First-principles data

DFT-r2SCAN run on GaZn₂SrSi in Imm2 finished: Im ε_inter at ħω = 3 eV = 20, Im ε_inter at ħω = 5 eV = 6.2
r²SCAN+rVV10 run on RhNb₂S₆ in C2/m finished: Im ε_inter at ħω = 3 eV = 9.5, Im ε_inter at ħω = 5 eV = 11
DFT-r2SCAN run on La2MgPd2 in P4/mbm finished: Im ε_inter at ħω = 0.5 eV = 73, Im ε_inter at ħω = 0.75 eV = 47, Im ε_inter at ħω = 1 eV = 32, Im ε_inter at ħω = 1.25 eV = 34, Im ε_inter at ħω = 1.5 eV = 22, Im ε_inter at ħω = 2 eV = 12
DFT-r2SCAN run on Cu₃SbSe₄ in I-42m finished: Im ε_inter at ħω = 0.5 eV = 30, Im ε_inter at ħω = 0.75 eV = 19, Im ε_inter at ħω = 1 eV = 9.0, Im ε_inter at ħω = 1.25 eV = 6.7, Im ε_inter at ħω = 1.5 eV = 5.2, Im ε_inter at ħω = 2 eV = 7.1
DFT-r2SCAN run on Al₃Ag₇La₂ in P2/m finished: Im ε_inter at ħω = 3 eV = 7.6, Im ε_inter at ħω = 5 eV = 6.6
DFT-r2SCAN run on Y4Ag3 in I4/mmm finished: Im ε_inter at ħω = 3 eV = 10, Im ε_inter at ħω = 5 eV = 4.6
DFT-r2SCAN run on Mg3Ir2PtIn3 in P-62m finished: Im ε_inter at ħω = 3 eV = 9.6, Im ε_inter at ħω = 5 eV = 8.7
DFT-r2SCAN run on Ni₂Sr₃Ge₄ in C2/m finished: Im ε_inter at ħω = 3 eV = 11, Im ε_inter at ħω = 5 eV = 6.2
DFT-r2SCAN run on AuPd₈Sb₂ in C2/m finished: Im ε_inter at ħω = 3 eV = 11, Im ε_inter at ħω = 5 eV = 5.7
DFT-r2SCAN run on La4InAl3 in R-3m finished: Im ε_inter at ħω = 3 eV = 9.6, Im ε_inter at ħω = 5 eV = 5.0
DFT-r2SCAN run on Pd₂P in Pnma finished: Im ε_inter at ħω = 0.5 eV = 64, Im ε_inter at ħω = 0.75 eV = 40, Im ε_inter at ħω = 1 eV = 29, Im ε_inter at ħω = 1.25 eV = 24, Im ε_inter at ħω = 1.5 eV = 22, Im ε_inter at ħω = 2 eV = 19
DFT-r2SCAN run on In₂Rh₃Mg₃ in Pmmm finished: Im ε_inter at ħω = 3 eV = 8.9, Im ε_inter at ħω = 5 eV = 7.5
DFT-r2SCAN run on MgNiSi in Pnma finished: Im ε_inter at ħω = 3 eV = 9.9, Im ε_inter at ħω = 5 eV = 7.2
DFT-r2SCAN run on Ga₂Fe₄Mn₂C in P4/mmm finished: Im ε_inter at ħω = 3 eV = 12, Im ε_inter at ħω = 5 eV = 9.4
DFT-r2SCAN run on Ca2Pd3Sn2 in C2/m finished: Im ε_inter at ħω = 3 eV = 8.4, Im ε_inter at ħω = 5 eV = 5.4
DFT-r2SCAN run on GaPtHf in P-62m finished: Im ε_inter at ħω = 0.5 eV = 1.9, Im ε_inter at ħω = 0.75 eV = 5.0, Im ε_inter at ħω = 1 eV = 12, Im ε_inter at ħω = 1.25 eV = 26, Im ε_inter at ħω = 1.5 eV = 23, Im ε_inter at ħω = 2 eV = 21
DFT-r2SCAN run on PdMo in Pmma finished: Im ε_inter at ħω = 3 eV = 27, Im ε_inter at ħω = 5 eV = 10
DFT-r2SCAN run on Al₃Zn₃Ba in P2₁/m finished: Im ε_inter at ħω = 0.5 eV = 105, Im ε_inter at ħω = 0.75 eV = 63, Im ε_inter at ħω = 1 eV = 44, Im ε_inter at ħω = 1.25 eV = 40, Im ε_inter at ħω = 1.5 eV = 37, Im ε_inter at ħω = 2 eV = 29
DFT-r2SCAN run on Al₂₀V₂La in Fd-3m finished: Im ε_inter at ħω = 0.5 eV = 142, Im ε_inter at ħω = 0.75 eV = 131, Im ε_inter at ħω = 1 eV = 98, Im ε_inter at ħω = 1.25 eV = 64, Im ε_inter at ħω = 1.5 eV = 43, Im ε_inter at ħω = 2 eV = 25
DFT-r2SCAN run on Ga₂In₂Ba in I4/mmm finished: Im ε_inter at ħω = 3 eV = 15, Im ε_inter at ħω = 5 eV = 4.6
DFT-r2SCAN run on CoCr₃Ti₂ in R-3m finished: Im ε_inter at ħω = 0.5 eV = 52, Im ε_inter at ħω = 0.75 eV = 47, Im ε_inter at ħω = 1 eV = 50, Im ε_inter at ħω = 1.25 eV = 41, Im ε_inter at ħω = 1.5 eV = 38, Im ε_inter at ħω = 2 eV = 32
r²SCAN+rVV10 run on Ag₃CeBr₂Cl₆ in C2/m finished: Im ε_inter at ħω = 3 eV = 1.2, Im ε_inter at ħω = 5 eV = 1.6
DFT-r2SCAN run on Sc3Au4Sn4 in Immm finished: Im ε_inter at ħω = 0.5 eV = 43, Im ε_inter at ħω = 0.75 eV = 33, Im ε_inter at ħω = 1 eV = 30, Im ε_inter at ħω = 1.25 eV = 28, Im ε_inter at ħω = 1.5 eV = 28, Im ε_inter at ħω = 2 eV = 25
DFT-r2SCAN run on ordered Sr₀.₅Ca₀.₅MgSi in P-3m1 finished: Im ε_inter at ħω = 0.5 eV = 0.28, Im ε_inter at ħω = 0.75 eV = 1.5, Im ε_inter at ħω = 1 eV = 3.4, Im ε_inter at ħω = 1.25 eV = 3.9, Im ε_inter at ħω = 1.5 eV = 8.4, Im ε_inter at ħω = 2 eV = 26